compound	space group	functional	result
Zr3CoNi2Al3 intermetallic	#189	r2SCAN	NN Co–Al separation 2.44 Å; NN Ni–Al separation 2.61 Å; NN Zr–Ni separation 2.72 Å
Y4CBrCl4	C2/m	r2SCAN+rVV10	NN Y–C separation 2.39 Å; NN Y–Cl separation 2.71 Å; NN Y–Br separation 2.99 Å
C9H9Cl2N3O3S	P-1	r2SCAN+rVV10	NN H–N separation 1.03 Å; NN C–H separation 1.08 Å; NN C–N separation 1.31 Å; closest C–C contact distance 1.38 Å; NN O–S separation 1.46 Å; NN C–Cl separation 1.73 Å
MoZn7 intermetallic	#225	r2SCAN	NN Mo–Zn separation 2.72 Å; closest Zn–Zn contact distance 2.72 Å
Ba2RhPtBi4 intermetallic	#38	r2SCAN+rVV10	NN Rh–Bi separation 2.66 Å; NN Pt–Bi separation 2.71 Å; NN Ba–Bi separation 3.65 Å
Ti3C2As	#194	r2SCAN	NN Ti–C separation 2.12 Å; NN Ti–As separation 2.62 Å
cesium samarium tin sulfide (CsSmSnS3)	#11	r2SCAN+rVV10	NN Sn–S separation 2.51 Å; NN Sm–S separation 2.74 Å; NN Cs–S separation 3.48 Å
Ta4Nb5 intermetallic	#139	r2SCAN	closest Nb–Nb contact distance 2.85 Å; NN Ta–Nb separation 2.85 Å
K2BeS2	Ibam	r2SCAN	NN Be–S separation 2.17 Å; NN K–S separation 3.14 Å
Sc6Hf2Zr	P-6m2	r2SCAN	closest Sc–Sc contact distance 3.07 Å; NN Sc–Hf separation 3.11 Å; NN Sc–Zr separation 3.19 Å
RhGa12Al6 intermetallic	#2	r2SCAN	NN Rh–Al separation 2.50 Å; NN Rh–Ga separation 2.54 Å; closest Ga–Ga contact distance 2.59 Å; NN Ga–Al separation 2.67 Å
CaAgIn	Pnma	r2SCAN	NN Ag–In separation 2.83 Å; NN Ca–Ag separation 3.21 Å
cobalt aluminum silicide (Co6Al5Si)	#65	r2SCAN	NN Co–Si separation 2.39 Å; NN Co–Al separation 2.42 Å
Ra6PuO8	Fm-3m	r2SCAN+U	NN Pu–O separation 2.28 Å; NN Ra–O separation 2.80 Å
Ni4Zn3Ga	Pmma	r2SCAN	NN Ni–Zn separation 2.45 Å; NN Ni–Ga separation 2.48 Å
HgAsBr	#11	r2SCAN+rVV10	closest As–As contact distance 2.50 Å; NN Hg–As separation 2.52 Å; NN Hg–Br separation 2.77 Å
lithium cerium molybdenum fluoride (Li2CeMoF8)	#2	r2SCAN+U	NN Li–F separation 1.94 Å; NN Mo–F separation 2.06 Å; NN Ce–F separation 2.30 Å
C11H15AgCl2N2O6S	P21	r2SCAN+rVV10	NN C–Cl separation 1.73 Å; NN Ag–N separation 2.18 Å
potassium chromium telluride (KCr2Te4)	#10	r2SCAN+rVV10	NN Cr–Te separation 2.71 Å; NN K–Te separation 3.49 Å
sodium manganese hafnium sulfide (Na2MnHfS4)	#10	r2SCAN	NN Hf–S separation 2.54 Å; NN Mn–S separation 2.59 Å; NN Na–S separation 2.80 Å
ThPo2Cl2	#12	r2SCAN+rVV10	NN Th–Cl separation 2.77 Å; closest Po–Po contact distance 3.04 Å
BaPd4B	Pnma	r2SCAN	NN Pd–B separation 2.09 Å; NN Ba–Pd separation 3.11 Å
Sr3Zn7Al2 intermetallic	#166	r2SCAN	NN Zn–Al separation 2.66 Å; closest Zn–Zn contact distance 2.81 Å; NN Sr–Al separation 3.29 Å; NN Sr–Zn separation 3.29 Å
C15H14BrCuN3O2	#2	r2SCAN+rVV10	NN Cu–Br separation 2.40 Å
potassium dysprosium vanadium chloride (KDyVCl6)	#163	r2SCAN+U+rVV10	NN V–Cl separation 2.51 Å; NN Dy–Cl separation 2.63 Å; NN K–Cl separation 3.07 Å
La4CoBi	C2/m	r2SCAN	NN La–Co separation 2.51 Å; NN La–Bi separation 3.50 Å
GeSbTe3	#160	r2SCAN+rVV10	NN Ge–Te separation 2.80 Å; NN Sb–Te separation 2.99 Å
chromium tantalum fluoride (CrTaF6)	#225	r2SCAN+U	NN Ta–F separation 1.92 Å; NN Cr–F separation 2.30 Å
sodium magnesium tungsten oxide (Na3Mg2WO6)	#12	r2SCAN+U	NN W–O separation 1.94 Å; NN Mg–O separation 2.09 Å; NN Na–O separation 2.34 Å
YPd4 intermetallic	#74	r2SCAN	closest Pd–Pd contact distance 2.64 Å; NN Y–Pd separation 2.84 Å
scandium iron zinc carbide (Sc2FeZnC)	#123	r2SCAN	NN Fe–C separation 1.84 Å; NN Sc–C separation 2.28 Å; NN Sc–Zn separation 2.93 Å
MgCuGa2 intermetallic	#160	r2SCAN	NN Cu–Ga separation 2.44 Å; NN Mg–Cu separation 2.64 Å